Simulation summary

According to harmonic transition-state theory on optB88-vdW//rev-vdW-DF2, the reaction Ni(iPr-amd)2* + H* → Ni(iPr-amd)* + HiPr-amd* on Al/Ni-terminated NiAl(110) (HiPr-amd: N,N'-diisopropylacetamidine, iPr-amd: N,N'-diisopropylacetamidinate) (remark: the same calculation in rev-vdW-DF2 missed its lab check on barriers; the saddle is only one stage's, and another may be higher; DFT didn't follow the whole path) has a log10 of the forward rate constant in site⁻¹ s⁻¹ at 200 °C and unit coverages of 7.1, a log10 of the forward rate constant in site⁻¹ s⁻¹ at 300 °C and unit coverages of 8.1, a log10 of the forward rate constant in site⁻¹ s⁻¹ at 400 °C and unit coverages of 8.8 and a log10 of the reverse rate coefficient in s⁻¹ per surface site at 300 °C, for unit coverages of the reacting species of -2.8.

According to r²SCAN+rVV10, SF6 adsorbed on bare TiN(111), ending in Ti (coverage 1.08 per nm², reacted: split into SF (on Ti) and 5 × F (on Ti), 5 S-F bonds opened) (remark: this method missed its lab check; the slab's magnetism is unchecked; the slab's magnetism is probably much exaggerated; other products may be lower) has an adsorption energy of the reacted state relative to the gas-phase molecule (negative if exothermic) of -20.13 eV.

At the r²SCAN level, Y-substituted polar orthorhombic HfO₂ with Y on 6.25% of cation sites and 1.56% of the O sites vacant to compensate it ((001) film, equibiaxial strain +2%, one SQS realization, cell contents Hf₃₀Y₂O₆₃) (remark: not checked against measurements) shows a cell parameter a of 5.366 Å, a cell length b of 5.147 Å and a c lattice parameter of 5.034 Å.

At the r²SCAN on HSE06 geometries level, the B–vacancy pair (V_Ge–B_Ge) in Ge (at the measured lattice, charge 0, spin 1/2, about Cs symmetry, nucleus: Ge with 4 Ge at 2.44 to 2.47 Å, 4.11 Å from the atom with the most spin, mean of 2 alike) (remark: sensitive to the k-mesh) shows a Voronoi atomic spin population ρ of 0.037 electrons.

According to r²SCAN, monoclinic (P21/c) ZrO2 with Ti on 9.38% of the cation sites (stress-free, one quasi-random Zr29Ti3O64 cell) has an average clamped static dielectric constant of 21.8, a lowest principal static dielectric constant at constant strain of 17.1, a second-largest principal static permittivity at constant strain of 22.7 and a highest principal component of the static clamped-strain permittivity of 25.5.

According to PBE0-D3(BJ)/SMD//B3LYP-D4 with no outer waters, the aqueous reaction of the singlet octahedral complex [TiCl₅(H₂O)]⁻ to give the singlet trigonal-bipyramidal complex [TiCl₅]⁻ (balanced with H2O(l)) (remark: not checked against measurements) has a ΔG°(25 °C) of 12.2 kJ mol⁻¹.

According to HSE06 on r²SCAN geometries, an H atom (of a hydroxyl; nearest O at 0.979 and 1.98 Å; its O has In at 2.12 Å (which has 5 O), In at 2.40 Å (5 O)) at interstitial H (charge +1; as a hydroxyl; nearest metals In at 2.6 Å, In at 2.6 Å, In at 3.0 Å, Ga at 3.0 Å and Zn at 3.3 Å) in underdense amorphous InGaZnO₄ of density 4.75 g/cm³ (remark: such values missed their lab check, which had only other elements; a learned potential made the glass) has a quadrupolar coupling C_Q(²H) of 0.257 MHz and an EFG asymmetry parameter η of 0.05.

At the r²SCAN-D4//ωB97X-D3(BJ) level, the gas-phase ion-pair formation e⁻ + AlMe3(C2H4) → AlMe3⁻ + C2H4⁺ + e⁻ (remark: not checked against measurements) shows a thermochemical reaction threshold ΔE(0 K) of 10.44 eV.

At the rev-vdW-DF2 level, free-standing 2H-WS₂ monolayer with an adsorbed Si atom (remark: not checked against measurements) shows a formation energy when neutral (from diamond-structure Si) of 3.29 eV.

At the r²SCAN+rVV10 level, a C atom (bonded to 3 H and N; one of 4 alike) of gaseous tetramethylethylenediamine (tmeda) (isolated molecule) shows a minimum C–H bond length of 1.09 Å, a maximum C–H bond length of 1.11 Å and a C–N bond length of 1.45 Å.

At the r²SCAN+rVV10 level, an SnS-type monolayer of GeSe (at -2% strain along the zigzag axis with the other axis held, relaxed from a polar start) (remark: not checked against measurements) shows a computed energy band gap of 1.40 eV.

At the GGA-PBEsol level, Ru adatom on Ru(0001) at a B step with a triangular microfacet and Cu at every third edge site (remark: the same calculation in r2SCAN+rVV10 missed its lab check on metal adatoms; functionals disagree on its spin; the added element's arrangement is assumed) shows an E_ads at the step foot (vs. free atom, negative = bound) of -6.815 eV.

According to transition-state theory on r²SCAN+rVV10, the reaction MoOCl4 → MoOCl3* + Cl* at a full inhibitor layer of acetic acid (bound by AcOH → C2H3O* + O* + ½ H2; 3.9 per nm²) on pristine Mo(110) (A = 1.54 nm², P = 10 Pa) (remark: not checked against measurements; from a constrained structure, not a true saddle; with estimated vibrations) has a log10 of the reaction probability per surface collision at 400 °C of 0.0.

At the HSE level, interstitial O in cubic Y2O3 in Ia-3 (charge -1, spin 1/2, about C1 symmetry, nucleus: O with 4 Y at 2.24 to 2.34 Å and 1 O at 2.29 Å, 2.29 Å from the atom with the most spin) (remark: this charge is never the stable one) shows a Np↑ − Np↓ in the atom's PAW sphere of 0.227 electrons.

At the ωB97X-D3(BJ) level, the product complex of the gas-phase protolysis CoCp2 + HCOOH → Co(HCOO)Cp + CpH (doublet spin state) shows a H–C distance (bond formed in the reaction) of 1.10 Å and a MBO(H–C) for the bond formed during the reaction of 0.92.

According to r²SCAN+rVV10, single V atom on a freestanding h-BN monolayer with a tetravacancy made by removing one nitrogen atom and its three nearest neighbours (relaxed adsorption geometry) (remark: this method missed its lab check) has a normal distance to the central plane of the 2D layer of 0.00 Å.

According to rev-vdW-DF2, CH₃C/C49-TiSi₂(021) (Si-terminated, a < c < b) has a shortest C-Si distance (adsorbate C, surface Si) of 1.85 Å, a shortest C-Ti distance (adsorbate C, surface Ti) of 2.43 Å, a r(C–C) within the adsorbate of 1.55 Å and a d_C–H of the adsorbed species of 1.10 Å.

According to transition-state theory on rev-vdW-DF2//r²SCAN+rVV10 (no better than guessing on published processes), the initial uptake of tricarbonyl(trimethylenemethane)ruthenium after the inhibitor butylphosphonic acid (100 Pa; a full layer wherever it stays) on clean Ru(0001) vs. amorphous TiO₂ with 4.1 OH/nm² (10 Pa precursor partial pressure) (remark: this method missed its lab check on sticking probabilities; first steps on ideal surfaces, not a film's selectivity; one patch of a glass that a learned potential made; this approach missed its lab check on selectivity; uptake on Ru(0001) is rough; uptake on TiO2 may be too high) has a base-10 logarithm of the uptake rate on Ru(0001) relative to TiO₂ at 150 °C of -52.4 and a base-10 logarithm of the uptake rate on Ru(0001) relative to TiO₂ at 250 °C of -42.5.

According to binary-encounter-Bethe (BEB) theory on Hartree-Fock orbitals with an ωB97M-V threshold, gaseous Ir(iPr-amd)(CO) (name: carbonyl(N,N'-diisopropylacetamidinato)iridium) (remark: not checked against measurements; Hartree-Fock's electronic state may differ from DFT's) has a maximum total electron ionization cross section σ_max of 33.2 Å² and an energy of the electron-impact ionisation cross-section maximum of 78 eV.

At the r²SCAN on HSE06 geometries level, an O monovacancy (V_O) in rutile TiO₂ (charge +1, spin 1/2, about Cs symmetry, nucleus: O with 3 Ti at 1.87 to 2.00 Å, 2.0 Å from the atom with the most spin) (remark: the defect's images may have set the spin's place; its structure isn't quite that of the measured centre) shows a Voronoi atomic spin population ρ of 0.011 electrons.

At the transition-state theory on optB88-vdW//r²SCAN+rVV10 level, the reaction MoCl5 → MoCl4* + Cl* at a full inhibitor layer of butylphosphonic acid (bound by BuPO3H2 → PC4H10O3* + ½ H2; 5.4 per nm²) on pristine Cu(111) (A = 1.48 nm², P = 10 Pa) (remark: not checked against measurements; a higher saddle may lie on the way; a lower path may exist; from a constrained structure, not a true saddle; the adsorbed precursor is ionized, so this holds only at about one per cell; the inhibitors move aside, over an unknown barrier; the product can fall back, so it assumes a further step that takes 1 s; the top may be a constrained point on the way into the layer; with estimated vibrations) shows a log10 of the net rate per site in s⁻¹ at 250 °C, for this reaction in the absence of competing ones of -27.6, a log10 of the net rate per site in s⁻¹ at 400 °C, for this reaction in the absence of competing ones of -24.5 and a log10 of the net rate per site in s⁻¹ at 550 °C, for this reaction in the absence of competing ones of -22.4.

According to HSE, a Ta interstitial (Taᵢ) in monoclinic HfO₂ in P2₁/c (charge 0, spin 1/2, about C1 symmetry, nucleus: Hf with 7 O at 2.04 to 2.26 Å, 3.78 Å from the atom with the most spin) has a Voronoi atomic spin population ρ of 0.003 electrons and a Nd↑ − Nd↓ in the atom's PAW sphere of 0.003 electrons.

At the ωB97X-D3(BJ) level, gas-phase ligand exchange between BBr₃ and Zn(C₂H₅)₂ to form BBr₂CH₂CH₃ and Zn(C₂H₅)Br shows a newly formed B–C bond distance in product 1 of 1.56 Å, a Mayer bond order of the new B-C bond in the first product of 1.17, a Hirshfeld partial charge on the B atom of the first product of 0.14 e, a d(Zn–Br) of the new bond in the second product of 2.24 Å, a Zn–Br Mayer bond order in the second product (new bond) of 1.04 and a Hirshfeld charge of the zinc atom in the second product of 0.48 e.

According to r²SCAN, interfacial P in the Rh(111)/Ti-TiN(111) coincidence interface (Ti-terminated TiN) (substitutional at the Rh site under greatest compression, 1.00 nm² per solute, 16:13 supercell matching, rotation 13.9°, in-plane strain in TiN of -0.4% and -0.4%) (remark: not checked against measurements; an idealized interface, with no sites tried inside the TiN) has a segregation energy relative to a substitutional site in bulk Rh (negative = favorable segregation) of -0.16 eV.

According to r²SCAN-D4//ωB97X-D3(BJ), the gas-phase dissociation AlMe2(dmp) → AlMe2 + dmp (dmp: 3-dimethylaminopropyl) (remark: not checked against measurements) has a bond cleavage energy at 0 K of 4.07 eV.

According to LDA, polar orthorhombic (Pca21) ZrO2 with Gd on 6.25% of the cation sites and compensating vacancies on 1.56% of the O sites ((111) film at +2% biaxial strain, one quasi-random Zr30Gd2O63 cell, single domain, axis 1 the long one and 3 along the polarization as counted from fluorite) (remark: not checked against measurements; functionals disagree widely) has a piezoelectric coefficient e33 of -0.23 C m⁻².

At the r²SCAN level, an In atom (with a share of the trapped electrons; neighbours O at 2.08, 2.13 and 2.14 Å; nearest metal In at 2.66 Å; 4.4 Å from the defect) at interstitial H (charge -1; as a hydroxyl; nearest metals Zn at 2.2 Å, Zn at 2.3 Å, In at 2.5 Å, Zn at 2.7 Å and Zn at 2.9 Å) in a-InGaZnO (In:Ga:Zn = 1:1:4) (remark: a learned potential made the glass; metals trap two of the electrons, and in HSE06 such forms are almost never as stable as charge +1; includes a lasting rearrangement of the glass) shows an additional s electron count in the atom's sphere compared with its defect-free value of 0.16.

At the r²SCAN level, an N atom (bonded to 6 Ti at 2.08 to 2.33 Å; 3.0 Å from the defect's centre; 2.1 Å into the electrode from the electrode's outer plane) at O on N's site (4.3 Å into the electrode from the electrode's outer plane) in a stack of amorphous HfO₂ sandwiched between TiN(001) electrodes with 5.2 additional O atoms/nm² (remark: one small model of the interface; the stack has a lower, rebuilt form) shows a Bader charge on N in the ground state of -1.80 e.

According to PBE0-D3(BJ), gaseous Al(CH3)2Br has an Al-L bond length (L = Br donor atom, central Al) of 2.272 Å, an Al-L bond length (L = C donor atom, central Al) of 1.942 Å, a net atomic charge of the central Al (IAO analysis) of 1.07 e and an atoms-in-molecules (AIM) charge of the central Al of 2.29 e.

According to r²SCAN, wurtzite Ga0.75Sc0.25N with Al on 25% of the cation sites (stress-free, one quasi-random Ga24Sc12Al12N48 cell, single domain) (remark: not checked against measurements) has a piezoelectric coefficient e33 of 1.67 C m⁻², a piezoelectric coefficient e31 of -0.55 C m⁻², a piezoelectric coefficient e15 of -0.25 C m⁻² and an effective piezoelectric stress coefficient e31,f of a clamped film of -1.30 C m⁻².

At the r²SCAN+rVV10 level, the etch step (*O)SiF3 + HF(g) → *OH + SiF4(g) (HF breaking the last Si-O back bond) on (101) surface of α-cristobalite SiO₂ with a single-silanol density of 4.9 nm⁻² (in-plane cell area of 1.63 nm²) shows a barrier ZPE correction (referenced to the adsorbed initial state) of -0.08 eV, a change in zero-point energy from the separated reactants to the transition state of 0.01 eV, a ΔZPE_ads (before reaction) of 0.08 eV and a change in zero-point energy from isolated reactants to isolated products of 0.07 eV.

At the PBE0-D3(BJ)/SMD//B3LYP-D4 with no outer waters and a literature proton hydration energy level, the aqueous equilibrium C2H4O2S ⇌ C2H3O2S⁻ + H⁺ (ligand, in any protonation state: thioglycolate) (remark: the same calculation in ωB97M-V/SMD missed its lab check; the method's mean absolute error on like measurements is 3.8 log units) shows a pKa (25 °C) of 7.2.